We ran HISS on oxygen vacancy with 2 incorporated hydrogen atoms near the interface of amorphous Al2O3 on amorphous InGaZn4O7 (a-Al2O3 side of interface 1, d = 0.2 Å) (remark: one site in one model; a metastable level in HSE06; the same calculation in HSE06 missed its lab check) and found that its (+1/0) charge transition level above the VBM of amorphous InGaZn4O7 is 0.86 eV.
When N on O's site near the interface of amorphous HfO2 on amorphous InGaZn4O7 (2.7 Å into the amorphous InGaZn4O7 from interface 1) is calculated with HISS (remark: one site in one model; a metastable level in HSE06; the glass itself may hold the carrier; includes a wider rearrangement of the stack; the same calculation in HSE06 missed its lab check), the (+2/+1) charge transition level above the VBM of amorphous InGaZn4O7 is 2.83 eV.